Simulation summary

When Pb4Cu4TeSSe4 (P-1) is calculated with PBEsol0, the theoretical smallest direct gap is 1.391 eV. We ran HSE06@PBE on orthorhombic SnSi₂O₆ (C222, no. 21) (+2.4% biaxial strain in the (001) plane) and found that its theoretical smallest direct gap is 5.201 eV. We ran hybrid DFT (HSE06) on monoclinic K₂PdHg₂Cl₈ (C2/m, no. 12) and found that its theoretical smallest direct gap is 3.403 eV and its hole mass (harmonic mean over directions) is 2.009 m_e. When monoclinic PtI₂Br (C2/c, no. 15) is calculated with hybrid DFT (HSE06), the theoretical smallest direct gap is 1.058 eV. When trigonal ordered TiSe₁.₅Te₀.₅ (P3m1, no. 156) is calculated with hybrid DFT (HSE06), the theoretical smallest direct gap is 0.781 eV. We ran r²SCAN+D3(BJ) on trigonal TiPt₂S₃Se₃ (P3m1, no. 156) and found that its theoretical smallest direct gap is 0.408 eV. When C14H16Cl2N2O6 (P-1) (-2.4% biaxial strain in the (100) plane) is calculated with HSE06+D3(BJ), the theoretical smallest direct gap is 2.538 eV and the hole mass (harmonic mean over directions) is 4.327 m_e. When monoclinic BaBiTe₂F (C2/m, no. 12) is calculated with HSE06+D3(BJ), the theoretical smallest direct gap is 1.102 eV and the hole mass (harmonic mean over directions) is 1.187 m_e.